We ran r2SCAN+rVV10 on an O monomer on Al(111) and found that its d_TS(ad–Al), shortest, lowest-barrier hop is 1.76 angstrom, its perpendicular height at the transition state for the most favourable hop, referenced to the clean surface's highest atom is 0.92 angstrom and its abs(μ_spin) on the adatom (Hirshfeld, easiest-hop saddle) is 0.00 μB.